Calculated properties

| crystal | case | method | remark | electric quadrupole coupling constant C_Q of the O-17 nucleus [MHz] |
|---|---|---|---|---|
| amorphous InGaZnO4 generated with a cooling rate of 270 K/ps | O atom (bonded to 1 In and 2 Ga at 1.85 to 2.24 Å), defect-free, quenched sample 8 | LAK on r²SCAN geometries | such values missed their lab check; a learned potential made the glass | 5.08 |